## NbFe$_2$Ir (P4/mmm)
DFT (r2SCAN) results
DOS at the Fermi level (SOC included): 0.65 per eV per atom
atomisation energy per atom including spin-orbit effects: 5.66 eV per atom

## CaPt7Bi2P2 (I4/mmm)
DFT (r2SCAN) results
DOS at the Fermi level (SOC included): 0.49 per eV per atom

## HfTi2Sn (Cmcm)
DFT (r2SCAN) results
DOS at the Fermi level (SOC included): 0.37 per eV per atom

## FePt9Ga2 (P4/mmm)
DFT (r2SCAN) results
DOS at the Fermi level (SOC included): 0.68 per eV per atom

## CaAuGaAl (Cmc2$_1$)
DFT (r2SCAN) results
DOS at the Fermi level (SOC included): 0.27 per eV per atom

## MgBi$_2$ (Cmcm)
r²SCAN+rVV10 results
DOS at the Fermi level (SOC included): 0.60 per eV per atom

## Au$_2$MnSn (P4/mmm)
DFT (r2SCAN) results
DOS at the Fermi level (SOC included): 0.30 per eV per atom

## MnIr$_3$ (Cmmm)
DFT (r2SCAN) results
DOS at the Fermi level (SOC included): 0.87 per eV per atom
atomisation energy per atom including spin-orbit effects: 5.85 eV per atom

## CuPdPtS4 (Imma)
DFT (r2SCAN) results
DOS at the Fermi level (SOC included): 0.24 per eV per atom

## Mg2Zn3Sn (P63/mmc)
DFT (r2SCAN) results
DOS at the Fermi level (SOC included): 0.30 per eV per atom

## CoIr (Pmmn)
DFT (r2SCAN) results
DOS at the Fermi level (SOC included): 0.79 per eV per atom
atomisation energy per atom including spin-orbit effects: 5.49 eV per atom

## YSc2HfRh4 (R-3m)
DFT (r2SCAN) results
DOS at the Fermi level (SOC included): 0.61 per eV per atom
atomisation energy per atom including spin-orbit effects: 5.87 eV per atom

## Ta4Co2N (Fd-3m)
DFT (r2SCAN) results
DOS at the Fermi level (SOC included): 0.50 per eV per atom
atomisation energy per atom including spin-orbit effects: 6.90 eV per atom

## Mg$_5$Au$_6$Zn (Immm)
DFT (r2SCAN) results
DOS at the Fermi level (SOC included): 0.25 per eV per atom

## MnRuPdSn (I-4m2)
DFT (r2SCAN) results
DOS at the Fermi level (SOC included): 0.21 per eV per atom

## Ba$_7$Bi$_3$O$_2$ (I4/mmm)
r²SCAN+rVV10 results
DOS at the Fermi level (SOC included): 0.38 per eV per atom

## MnRuRhSn (F$\bar{4}$3m)
DFT (r2SCAN) results
DOS at the Fermi level (SOC included): 0.52 per eV per atom

## Hf$_3$Cu$_4$Sn$_2$ (P$\bar{6}$2m)
DFT (r2SCAN) results
DOS at the Fermi level (SOC included): 0.34 per eV per atom

## Hf$_3$AlC (Cmcm)
DFT (r2SCAN) results
DOS at the Fermi level (SOC included): 0.49 per eV per atom
atomisation energy per atom including spin-orbit effects: 6.54 eV per atom

## ZrIrP (Pnma)
DFT (r2SCAN) results
DOS at the Fermi level (SOC included): 0.14 per eV per atom
atomisation energy per atom including spin-orbit effects: 6.37 eV per atom

## Sc$_6$IrAs$_2$ (P$\bar{6}$2m)
DFT (r2SCAN) results
DOS at the Fermi level (SOC included): 0.55 per eV per atom

## La$_2$BiSb$_4$ (P$\bar{4}$m2)
r²SCAN+rVV10 results
DOS at the Fermi level (SOC included): 0.38 per eV per atom

## Ca$_2$PtAg (P2$_1$/m)
DFT (r2SCAN) results
DOS at the Fermi level (SOC included): 0.36 per eV per atom

## TaNiS$_5$ (Cmcm)
r²SCAN+rVV10 results
DOS at the Fermi level (SOC included): 0.21 per eV per atom
atomisation energy per atom including spin-orbit effects: 4.66 eV per atom

## Pt$_4$Au$_2$Si$_7$ (C2/m)
DFT (r2SCAN) results
DOS at the Fermi level (SOC included): 0.17 per eV per atom

## Nb$_2$Ir$_2$In (P4/mbm)
DFT (r2SCAN) results
DOS at the Fermi level (SOC included): 0.53 per eV per atom

## Ir$_3$Zn$_2$ (R$\bar{3}$m)
DFT (r2SCAN) results
DOS at the Fermi level (SOC included): 0.39 per eV per atom
atomisation energy per atom including spin-orbit effects: 4.57 eV per atom

## TiAuIn (P63/mmc)
DFT (r2SCAN) results
DOS at the Fermi level (SOC included): 0.43 per eV per atom

## Y$_8$Ge$_3$PTe$_4$ (R$\bar{3}$m)
r²SCAN+rVV10 results
DOS at the Fermi level (SOC included): 0.17 per eV per atom

## Ag$_4$Te$_2$Se (C2/m)
DFT (r2SCAN) results
DOS at the Fermi level (SOC included): 0.16 per eV per atom

## Fr$_3$MoS$_4$ (Pmmn)
r²SCAN+rVV10 results
DOS at the Fermi level (SOC included): 0.41 per eV per atom

## Ta$_2$Nb$_4$Mo (P$\bar{1}$)
DFT (r2SCAN) results
DOS at the Fermi level (SOC included): 1.17 per eV per atom